| Crystal | Space group | Theory | Imaginary part of the interband dielectric function at 0.5 eV | Imaginary part of the interband dielectric function at 0.75 eV | Imaginary part of the interband dielectric function at 1 eV | Imaginary part of the interband dielectric function at 1.25 eV | Imaginary part of the interband dielectric function at 1.5 eV | Imaginary part of the interband dielectric function at 2 eV |
|---|---|---|---|---|---|---|---|---|
| zirconium tantalum telluride (ZrTaTe₄) | C2/m, no. 12 | r2SCAN+rVV10 | 21 | 19 | 16 | 14 | 8.5 | 6.2 |